First-principles data

rev-vdW-DF2 predicts that Sb2TeSe2 (C2/m, monoclinic) has an interchain binding energy of 484 meV/Å and an E_chain − E_bulk per unit length (free chain vs. most stable solid) of 523 meV/Å. optB86b-vdW predicts that SbI (C2/m, monoclinic) has an interchain binding energy of 298 meV/Å and an E_chain − E_bulk per unit length (free chain vs. most stable solid) of 358 meV/Å. r²SCAN+rVV10 gives BSe2 (P21/c, monoclinic) an interchain binding energy of 125 meV/Å.